First-principles data

1. WMnPt6 (P4/mmm): r2SCAN + spin-orbit coupling Mn orbital moment for magnetization along the c axis 0.035 μ_B, orbital moment μ_L of Mn for spins parallel to the a axis 0.033 μ_B
2. TlFeW2O8 (P-3m1): r2SCAN + spin-orbit coupling m_L(Fe) with the spin axis along [−0.10 −0.21 1] 0.004 μ_B
3. ScNb2Co9 (R-3m): r2SCAN + spin-orbit coupling Sc orbital moment for magnetization along the c axis -0.044 μ_B, Nb orbital moment for magnetization along the c axis 0.010 μ_B, orbital moment μ_L of Sc for spins parallel to the a axis -0.021 μ_B, orbital moment μ_L of Nb for spins parallel to the a axis 0.007 μ_B
4. Ti3Au4In (P4/mmm): r2SCAN + spin-orbit coupling In orbital moment for magnetization along the c axis 0.001 μ_B, Au orbital moment for magnetization along [110] -0.001 μ_B, In orbital moment for magnetization along [110] -0.004 μ_B
5. CoPd2Pt9 (P4/mmm): r2SCAN + spin-orbit coupling Co orbital moment for magnetization along the c axis 0.039 μ_B, Pd orbital moment for magnetization along the c axis -0.008 μ_B, Co orbital moment for magnetization along [110] 0.041 μ_B, Pd orbital moment for magnetization along [110] -0.014 μ_B
6. Mg3FeRh4 (Pmmm): r2SCAN + spin-orbit coupling Fe orbital moment for magnetization along the c axis 0.057 μ_B, m_orb(Fe) for M ∥ b 0.056 μ_B
7. RhPt2 (Immm): r2SCAN + spin-orbit coupling Rh orbital moment for magnetization along the c axis 0.033 μ_B, Pt orbital moment for magnetization along the c axis 0.092 μ_B, m_orb(Rh) for M ∥ b 0.056 μ_B, m_orb(Pt) for M ∥ b 0.090 μ_B
8. CrMnGaN (P-3m1): r2SCAN + spin-orbit coupling m_L(Cr) with the spin axis along [0.30 0.61 1] -0.018 μ_B, m_L(Mn) with the spin axis along [0.30 0.61 1] 0.003 μ_B, orbital moment μ_L of Cr for spins parallel to the a axis -0.017 μ_B, orbital moment μ_L of Mn for spins parallel to the a axis 0.003 μ_B
9. MnSn3Se4 (Cmmm): r2SCAN + spin-orbit coupling m_L(Mn) with the spin axis along [0.06 1 0] 0.012 μ_B, m_L(Mn) with the spin axis along [1 −0.03 0] 0.015 μ_B
10. TaNbVMo (F-43m): r2SCAN + spin-orbit coupling Ta orbital moment for magnetization along [1 −1 1] -0.019 μ_B, V orbital moment for magnetization along [1 −1 1] -0.089 μ_B, Ta orbital moment for magnetization along [110] -0.011 μ_B, V orbital moment for magnetization along [110] -0.094 μ_B
11. YCo2Cu (R3m): r2SCAN + spin-orbit coupling Y orbital moment for magnetization along the c axis -0.004 μ_B, orbital moment μ_L of Y for spins parallel to the a axis -0.010 μ_B
12. NiPtCu (P4/nmm): r2SCAN + spin-orbit coupling Pt orbital moment for magnetization along the c axis 0.039 μ_B, orbital moment μ_L of Ni for spins parallel to the a axis 0.042 μ_B, orbital moment μ_L of Pt for spins parallel to the a axis 0.046 μ_B
13. FeRh2Ir2 (Immm): r2SCAN + spin-orbit coupling m_L(Fe) with the spin axis along [0.86 0 1] 0.118 μ_B, m_L(Rh) with the spin axis along [0.86 0 1] -0.004 μ_B, m_L(Ir) with the spin axis along [0.86 0 1] 0.006 μ_B, m_orb(Rh) for M ∥ b 0.006 μ_B
14. Mn6FeIr (P4/mmm): r2SCAN + spin-orbit coupling Fe orbital moment for magnetization along [110] 0.038 μ_B, Ir orbital moment for magnetization along [110] 0.023 μ_B, Fe orbital moment for magnetization along [1 −1 0] 0.050 μ_B, Ir orbital moment for magnetization along [1 −1 0] 0.028 μ_B
15. LaCo2Ga2B (P4/mmm): r2SCAN + spin-orbit coupling La orbital moment for magnetization along the c axis -0.004 μ_B, B orbital moment for magnetization along the c axis -0.005 μ_B, orbital moment μ_L of La for spins parallel to the a axis 0.005 μ_B
16. MoMn3N (Pm-3m): r2SCAN + spin-orbit coupling Mo orbital moment for magnetization along the c axis 0.005 μ_B, Mn orbital moment for magnetization along the c axis 0.011 μ_B, orbital moment μ_L of Mn for spins parallel to the a axis 0.011 μ_B